According to HSE06, TiIn3 (space group I4/mmm) has a mean density of states in a window of roughly ±0.2 eV centred on E<sub>F</sub> of 0.371 states/eV per atom, a ⟨v<sub>F</sub>⟩ of 6.207 10⁵ m/s, a VRH shear modulus G of 46.04 GPa, an aggregate Young's modulus Y (VRH) of 116.7 GPa, a c<sub>11</sub> of 137.3 GPa and a c<sub>12</sub> of 79.98 GPa.
At the HSE06 level, Ti<sub>3</sub>C<sub>2</sub>N (space group No. 139) shows a mean density of states in a window of roughly ±0.2 eV centred on E<sub>F</sub> of 0.189 states/eV per atom, a VRH shear modulus G of 230.4 GPa, an aggregate Young's modulus Y (VRH) of 546.9 GPa, a c<sub>11</sub> of 591.8 GPa, a c<sub>12</sub> of 139.7 GPa and a c<sub>13</sub> of 140.2 GPa.
According to r2SCAN, TaMo<sub>3</sub>CN (space group No. 8) has a mean density of states in a window of roughly ±0.2 eV centred on E<sub>F</sub> of 0.516 states/eV per atom, a polarization-averaged intraband plasma energy of 4.689 eV and a (ρλ)_avg over directions of 10.56 10⁻¹⁶ Ω m².
At the r2SCAN level, Ga<sub>2</sub>Al<sub>2</sub>PBi<sub>3</sub> (space group No. 160) (in the Ga<sub>2</sub>Al<sub>2</sub>PSb<sub>3</sub> lattice) shows a mean density of states in a window of roughly ±0.2 eV centred on E<sub>F</sub> of 0.065 states/eV per atom.
At the TM level, epsilon-tantalum nitride (space group No. 189) (biaxially strained by +0.8% in the (0001) plane) shows a mean density of states in a window of roughly ±0.2 eV centred on E<sub>F</sub> of 0.094 states/eV per atom, a strain energy of 2.965 meV atom⁻¹ and a mean in-plane stress σ<sub>∥</sub> (positive = tensile) of 5.427 GPa.
At the rVV10 level, TiPtS3Te (space group P3m1) shows a mean density of states in a window of roughly ±0.2 eV centred on E<sub>F</sub> of 0.507 states/eV per atom, a VRH shear modulus G of 21.92 GPa, an aggregate Young's modulus Y (VRH) of 56.27 GPa, a c<sub>11</sub> of 112.0 GPa, a c<sub>12</sub> of 34.95 GPa and a c<sub>13</sub> of 25.07 GPa.
According to HISS, the lanthanum gallium telluride La<sub>2</sub>GaTe (space group No. 166) has a mean density of states in a window of roughly ±0.2 eV centred on E<sub>F</sub> of 0.434 states/eV per atom and a ⟨v<sub>F</sub>⟩ of 5.186 10⁵ m/s.
At the BLYP level, the Mg-Rh-Al compound Mg<sub>3</sub>Rh<sub>4</sub>Al (space group No. 123) shows a mean density of states in a window of roughly ±0.2 eV centred on E<sub>F</sub> of 0.421 states/eV per atom.
At the HSE06 level, SrRhGe3 (space group I4mm) (at 7.5 GPa) shows a mean density of states in a window of roughly ±0.2 eV centred on E<sub>F</sub> of 0.264 states/eV per atom.
According to TM, the Sc-Hf-Cu compound Sc<sub>2</sub>HfCu<sub>2</sub> (space group No. 164) has a mean density of states in a window of roughly ±0.2 eV centred on E<sub>F</sub> of 1.125 states/eV per atom.
At the OFR2 level, Hg<sub>3</sub>SnSeTe<sub>3</sub> (space group No. 123) shows a mean density of states in a window of roughly ±0.2 eV centred on E<sub>F</sub> of 0.408 states/eV per atom.
At the BEEF-vdW level, the Ba-Mg-Cu compound BaMgCu<sub>2</sub> (space group No. 166) shows a mean density of states in a window of roughly ±0.2 eV centred on E<sub>F</sub> of 0.567 states/eV per atom and a ⟨v<sub>F</sub>⟩ of 5.334 10⁵ m/s.
At the LDA+SOC level, the hafnium zirconium tin nitride HfZrSnN (space group No. 187) shows a mean density of states in a window of roughly ±0.2 eV centred on E<sub>F</sub> of 0.409 states/eV per atom.
According to OFR2, InAl2 (space group R-3m) has a mean density of states in a window of roughly ±0.2 eV centred on E<sub>F</sub> of 0.374 states/eV per atom.
According to HSE06, LaRuNi (space group Imma) has a mean density of states in a window of roughly ±0.2 eV centred on E<sub>F</sub> of 0.522 states/eV per atom.
According to PBEsol, YNi4Ge (space group Cmmm) has a mean density of states in a window of roughly ±0.2 eV centred on E<sub>F</sub> of 0.651 states/eV per atom, a VRH shear modulus G of 73.60 GPa, an aggregate Young's modulus Y (VRH) of 192.2 GPa, a ν<sub>H</sub> of 0.306, a polycrystalline longitudinal sound velocity of 5.697 km s⁻¹ and a transverse wave speed c<sub>T</sub> in a polycrystalline solid of 3.013 km s⁻¹.